Computed values

crystal, symmetry, case, theory, remark, result
reaction AlH(CH3)2* → AlH(CH3)* + CH3* on the Al/Sc termination of Al3Sc(111) precovered by Br at 8.6 per nm², -, slab cell with a surface area of 1.16 nm², RPBE//rev-vdW-DF2, "an adsorbed state may be short-lived; no saddle, and the path may rise further", energy of the proposed path's top above the separately adsorbed products 0.44 eV
"initially bare monoclinic HfO2(-111), then modified (O replaced by 2 Br: 3.1 per nm²)", -, "recoil ejection of HfBr from the surface, kick along the outward normal to the group HfBr as a whole with ligands that it shared with its neighbours, which has 4 Hf-O, 1 Hf-Br and 1 Br-Hf bonds to the surface and whose Hf lies 2.50 Å below the highest atom, 1.31 nm² cell at 0 K, one trajectory after a recoil of 27.44 eV, the departing fragment being the kicked atoms with any ligands that hung on them, less any that have broken away", r2SCAN molecular dynamics, -, force pulling the departing fragment back (at 101.82 fs) 6.17 eV/Å; force pulling the departing fragment back (at 123.02 fs) -0.33 eV/Å; force pulling the departing fragment back (at 148.61 fs) 5.05 eV/Å; force pulling the departing fragment back (at 177.53 fs) -1.47 eV/Å; force pulling the departing fragment back (at 210.26 fs) -0.95 eV/Å; force pulling the departing fragment back (at 239.96 fs) 2.45 eV/Å
"N2* dissociation to 2 N* on CoAl(110) (Al/Co termination, 5.5 Al(CH3)/nm² precoverage)", -, slab cell with a surface area of 0.91 nm², rev-vdW-DF2, not checked against measurements, reaction energy (each species adsorbed separately) 0.00 eV
titanium aluminide, P4/mmm, "L1₀, equal biaxial tensile strain in (110), normal direction relaxed", DFT-r2SCAN, past the first instability in r2SCAN, strain normal to the plane (at 6% biaxial strain) -3.3 %; strain normal to the plane (at 8% biaxial strain) -4.1 %; strain normal to the plane (at 10% biaxial strain) -4.8 %; strain normal to the plane (at 12% biaxial strain) -5.5 %; strain normal to the plane (at 14% biaxial strain) -6.1 %; strain normal to the plane (at 16% biaxial strain) -6.8 %
zinc-blende gallium(III) phosphide, F-43m, "Ga antisite on the P site, ground-state structure at each charge state q", DD-r2SCAN, the spin is unsure; not checked against measurements, transition level above valence band (0/-1) 0.85 eV; pressure coefficient of the transition level's height above the valence band (0/-1) -2 meV/GPa; pressure coefficient of the transition level's depth below the conduction band (0/-1) -16 meV/GPa
amorphous gallium zinc oxide with an atomic Ga:Zn ratio of 2:1, -, "O atom (of a hydroxyl; neighbours Ga at 1.90 Å (which has 3 O), Zn at 1.95 Å (4 O); H at 0.988 Å; 0.99 Å from the defect) at interstitial H (charge -1; as a hydroxyl; nearest metals Ga at 2.3 Å, Zn at 2.5 Å, Ga at 2.7 Å, Zn at 2.8 Å and Ga at 2.9 Å)", HSE06 on r2SCAN geometries, such values missed their lab check; a learned potential made the glass; metals trap two of the electrons, quadrupole coupling C_Q of ¹⁷O 6.04 MHz; field-gradient asymmetry η 0.67
copper dialuminide, I4/mcm, "P randomly substituted for Al, Al-site fraction 18%, overall site fraction 11.9/100, no phonons, direction-averaged", LDA + Kubo-Greenwood on PBEsol geometries, many defects may have changed form on relaxing; not fully relaxed, residual resistivity 60.2 μΩ cm; residual resistivity per defect concentration 5.1 μΩ cm per % of sites
interstitial carbon near the interfaces of SiO2 with the two polar faces of 4H-SiC (model 3), -, "interface 1 of 4H-SiC(0001) (Si face) with SiO2, 1.5 Å into the 4H-SiC, 2 C + 1 Si neighbours bonded for q = +2, 1 C + 3 Si for q = -2", TASK, one site in one model; its depth differs with its charge; the same calculation in HSE06 missed its lab check, transition level above valence band of 4H-SiC (0/-1) 2.16 eV; transition level above valence band of 4H-SiC (-1/-2) 2.75 eV
tungsten carbide, P-6m2, "free-standing (10-10) slab, 3.03 nm thick,, 24-atomic-layer slab, asymmetrically terminated, topmost layer C", PBEsol on rescaled r2SCAN geometries, not checked against measurements, excess energy over the bulk crystal (0 K) 0.171 eV/atom; excess energy per nominal surface area (0 K) 4.01 J/m²
fluorinated bixbyite In2O3(111) with 3.4 F/nm², -, "ligand transfer F* + AlH(CH3)2 → H* + AlF(CH3)2, which hands H to a top In atom (originally bonded to 3 O and 3 F), 1.78 nm² slab cell", r2SCAN+rVV10, the reagent may bind far more strongly at the surface's O, zero-point correction to the activation barrier (from the adsorbed state) -0.04 eV; zero-point correction to the adsorption energy before reaction 0.1 eV
tetragonal (P42/nmc) Hf0.5Zr0.5O2 with Al on 12.5% of the cation sites and Mo on 6.25% of the cation sites, -, "stress-free, one quasi-random Hf13Zr13Al4Mo2O64 cell", DFT-r2SCAN, "the same calculation in r2SCAN+rVV10 missed its lab check; the tetragonal cell is distorted, and is tetragonal only on average", energy relative to the polar Pca21 phase -46.2 meV per formula unit
"thermal ALD of CuAl on Al/Cu-terminated η2-CuAl(001) (axes b < c < a) from Cu(hfac)(vtms), then Al(CH3)3, then H2", -, "doses: 10 Pa for 2 s then 100 Pa for 10 s then 100 Pa for 10 s, with 5 s purges, hfac: hexafluoroacetylacetonate, vtms: vinyltrimethylsilane, SiC5H12", a mean-field microkinetic model on optB88-vdW//rev-vdW-DF2 (worse than guessing on published processes), "this model missed its lab check; the precursor already loosens a ligand as it lands; the model has no sink for the precursor's carbon, so any that stays limits growth; saturation is unsure, as dense layers rebuild the surface; the cycles deposit an excess of the co-reactant's metal, with solid Al2O3 favoured; the co-reactant alone keeps depositing its own metal", net Al growth per cycle (400 °C) 2.8 atoms/nm²; net Cu growth per cycle (400 °C) 0.14 atoms/nm²
"incorporated water (one molecule, as H2O or two hydroxyls) in amorphous In-Ga-Zn-O with [In]:[Ga]:[Zn] = 1:1:4", -, "at a site beside a void where it rests at charge 0 as two hydroxyls, with O bonded to Zn at 2.06 Å, Zn at 2.14 Å, In at 2.20 Å, and O bonded to Zn at 2.06 Å, In at 2.20 Å", DFT-HSE06, "a learned potential made the glass; not checked against measurements, and a related check on crystals missed; one site in one model; includes a lasting rearrangement of the glass", energy as two hydroxyls less that as the whole molecule -1.32 eV
(CH3)2NNH2* → N(CH3)2* + NH2* on PF3-precovered Ir(111) (2.9 PF3/nm²), -, slab cell with a surface area of 1.03 nm², harmonic transition-state theory on r2SCAN+rVV10//rev-vdW-DF2, "the same calculation in rev-vdW-DF2 missed its lab check on clean surfaces' barriers; any barrier to entering the layer is left out; may be too fast, as any rise to the separated fragments isn't counted", "log10 of the reaction probability per collision from the gas (300 °C, if the layer doesn't block it) 0.0"
reaction of NbClF4 with HCl to form NbCl2F3 and HF in the gas phase, -, -, r2SCAN-D4//ωB97X-D3(BJ), the same calculation in ωB97M-V missed its lab check on transition metals' reaction enthalpies, reaction enthalpy at 298 K 31.1 kJ/mol
wurtzite gallium(III) nitride, -, "Ga-site B neighboring Ga-site Ca, charge -1, Cs symmetry, atom: the defect's B, with 3 N as neighbours", DFT-r2SCAN, the structure may be metastable in r2SCAN, "single-atom (Einstein) wavenumber (stiffest axis, with all other atoms held) 914 cm-1; single-atom (Einstein) wavenumber (middle axis, with all other atoms held) 770 cm-1; single-atom (Einstein) wavenumber (softest axis, with all other atoms held) 525 cm-1"
HfS2 (P-3m1) with V on 11.1% of the Hf sites (1.7×10²¹ cm⁻³), -, "bulk layered crystal, periodic array of neutral dopants, at the undoped r2SCAN+rVV10 lattice, no spin-orbit coupling", HSE06 on r2SCAN+rVV10 geometries, not checked against measurements, magnetic moment per dopant 1 μB; magnetic moment on V 1.14 μB; magnetic moment on V's neighbors -0.14 μB
Al3Ni2, P-3m1, "Ga diffusing by the vacancy mechanism, replacing aluminum, with an aluminum-site vacancy as its partner", optB86b-vdW on r2SCAN geometries, the same calculation in r2SCAN missed its lab check; an upper bound, activation energy of diffusion at a fixed vacancy concentration 0.57 eV
tungsten diselenide, P63/mmc, "2H, relaxed (pure) shear in the (10-10)[-12-10] system", rev-vdW-DF2, -, true shear stress (at 1.4% shear strain) 1.05 GPa; true shear stress (at 3.5% shear strain) 2.60 GPa; true shear stress (at 7% shear strain) 4.99 GPa; true shear stress (at 10.5% shear strain) 6.96 GPa; true shear stress (at 14% shear strain) 8.38 GPa; true shear stress (at 17.5% shear strain) 9.14 GPa
monoclinic zirconium dioxide, P21/c, "O-site N neighboring Zr-site Si, charge 0, spin 1/2, on the O site with 4 Zr at a mean 2.21 Å, about C1 symmetry, nucleus: O with 3 Zr at 2.04 to 2.12 Å, 2.64 Å from the atom with the most spin", DD-PBE0 on HSE06 geometries, this charge is never the stable one, isotropic ¹⁷O hyperfine coupling a -3.11 MHz; axial ¹⁷O hyperfine coupling b (A∥ = a + 2b) -1.93 MHz; quadrupole coupling eQVzz/h of ¹⁷O -1.17 MHz; net spin on the atom (in its Voronoi cell) 0.010 electrons
the reaction Ti(N(CH3)2)2Cl* → Ti(N(CH3)2)Cl* + N(CH3)2* on Si/Ti-terminated C54-TiSi2(131) (axes a < b < c), -, -, rev-vdW-DF2, -, Ti-N distance in the transition state (breaking bond) 4.06 Å; magnitude of the transition state's imaginary frequency (rigid slab) 35 cm-1; net Bader charge on the adsorbate in the transition state -0.33 e; zero-point correction to the forward barrier -0.05 eV
α-quartz silicon dioxide, -, "Si-site B neighboring O-site S, ground-state structure at each charge state q", DFT-HSE06, not checked against measurements, transition level above valence band (0/-1) 3.56 eV; pressure coefficient of the transition level's height above the valence band (0/-1) -52 meV/GPa; pressure coefficient of the transition level's depth below the conduction band (0/-1) 157 meV/GPa
Ru(dmbd)(CO)3 adsorbed on Ru(0001) precovered with 3.8 CO per nm², -, "1.59 nm² cell, dmbd: 2,3-dimethylbutadiene", RPBE//rev-vdW-DF2, the same calculation in rev-vdW-DF2 missed its lab check on clean surfaces; a ligand is bound by another atom than usual; an adsorbed state may be short-lived, adsorption energy (negative if bound) -0.08 eV
amorphous indium gallium oxide with an atomic In:Ga ratio of 2:1, -, "O atom (bonded to 1 In and 2 Ga; 2.49 Å from the defect) at interstitial H (charge -1; as H on metal; nearest metals In at 1.8 Å, Ga at 2.5 Å, Ga at 2.8 Å, Ga at 2.9 Å and Ga at 3.0 Å)", DFT-r2SCAN, "not checked against measurements; a learned potential made the glass; usually not the lowest form at this charge; includes a lasting rearrangement of the glass; without the cell's charged background, about 0.2 eV higher per unit of positive charge; with the core hole its sign may differ", initial-state O 1s binding-energy shift (relative to its element's mean in the defect-free film) -0.14 eV; initial-state O 1s binding-energy shift (relative to the same atom without the defect) 0.51 eV
Mo2C, Pbcn, "ζ-Fe2N-type structure, axes a < c < b, in tension along [001], other stresses relaxed", RPBE, the same calculation in r2SCAN missed its lab check; in r2SCAN an instability sets in before the peak, ideal tensile strength (first peak of the true stress) 34.9 GPa
amorphous InGaZnO_x (In/Ga/Zn molar ratio 1/3/6), -, "O atom (bonded to 3 Zn; 3.90 Å from the defect) at interstitial H (charge +1; as a hydroxyl; nearest metals Zn at 2.4 Å, Zn at 2.4 Å, Zn at 2.6 Å, Ga at 2.8 Å and Zn at 2.8 Å)", DFT-r2SCAN, "not checked against measurements; a learned potential made the glass; includes a lasting rearrangement of the glass; without the cell's charged background, about 0.2 eV higher per unit of positive charge; with the core hole its sign may differ", initial-state O 1s binding-energy shift (relative to its element's mean in the defect-free film) -0.79 eV; initial-state O 1s binding-energy shift (relative to the same atom without the defect) 0.04 eV
"Ge(100)-(2×1), with one H on each dimer atom", -, "reaction Ge-H* + WF6 → Ge-F* + WHF5 (ligand's swap with surface hydrogen), 1.28 nm² cell", transition-state theory on HSE06-D3(BJ)//r2SCAN+rVV10, not checked against measurements; a higher saddle may lie on the way; the products lie above the transition state, "log10 of the rate of crossing the barrier in s⁻¹ (from the gas at 1 Torr, per free site, 100 °C) -7.7; log10 of the rate of crossing the barrier in s⁻¹ (from the gas at 1 Torr, per free site, 200 °C) -5.8; log10 of the rate of crossing the barrier in s⁻¹ (from the gas at 1 Torr, per free site, 300 °C) -4.6; log10 of the rate of crossing the barrier in s⁻¹ (from the gas at 1 Torr, per free site, 400 °C) -3.7; log10 of the rate constant of crossing the barrier in s⁻¹ (from the adsorbed state, 100 °C) -2.1; log10 of the rate constant of crossing the barrier in s⁻¹ (from the adsorbed state, 200 °C) 0.8"
"RuF5 + HN(CH3)2 → Ru(N(CH3)2)F4 + HF (protonolysis, gas phase)", -, -, ωB97X-D3(BJ), -, Ru-F distance (reacting bond in the first reactant) 1.83 Å; Ru-F Mayer bond order (reacting bond in the first reactant) 0.89; Hirshfeld charge on the Ru in the first reactant 1.02 e; H-N distance (reacting bond in the second reactant) 1.01 Å; H-N Mayer bond order (reacting bond in the second reactant) 0.98
rock-salt titanium mononitride, Fm-3m, "Ti-site Mn neighboring a Ti-site vacancy, ground-state configuration along the migration path", DFT-PBEsol, not checked against measurements, local moment on the solute 0.9 μB; change in the total moment from the defect 0.7 μB
wurtzite aluminum nitride, -, "Al-site Hf neighboring an Al-site vacancy, charge +1, spin 3/2, about Cs symmetry, nucleus: Al with 4 N at 1.87 to 1.88 Å, 1.88 Å from the atom with the most spin, mean of 2 alike", PBEsol on HSE06 geometries, the ground state is unsure; the isotropic part lacks core polarization, isotropic ²⁷Al hyperfine coupling a -8.43 MHz; axial ²⁷Al hyperfine coupling b (A∥ = a + 2b) 0.34 MHz
the gas-phase dissociative ionization e⁻ + Te(NH2)(NHtBu) → Te(NH2)⁺ + NHtBu + 2 e⁻, -, -, ωB97M-V//ωB97X-D3(BJ), not checked against measurements; a ground state's spin is unsure, thermochemical threshold energy at 0 K 10.28 eV
ceria (cerium dioxide), Fm-3m, Ce-site Ir, DFT-r2SCAN, the spin is unsure; this charge state isn't settled, "local moment on the Ir atom (charge +6, in its PAW sphere) 1.40 μB; local moment on the Ir atom (charge +3, in its PAW sphere) 0.91 μB; local moment on the Ir atom (charge 0, in its PAW sphere) 0.80 μB"